beta-W-type Nb₃In, -1% equibiaxial strain in (110) / HSE06 hybrid DFT / density of states within about 0.2 eV of the Fermi level 1.099 states/eV per atom / energy relative to the unstrained cell -1.567 meV/atom / mean in-plane stress, positive in tension 0.043 GPa
HfWSi in Fmmm, No. 69 / r2SCAN meta-GGA / density of states within about 0.2 eV of the Fermi level 0.593 states/eV per atom / Drude plasma energy (mean over directions) 3.911 eV / resistivity times mean free path, ρλ (mean over directions) 14.28 10⁻¹⁶ Ω m²